{"formula": "rhombohedral La₈IrSe₄S₃", "sg": "No. 166", "xc": "r2SCAN+rVV10", "volume [Å³ per atom]": 27.1}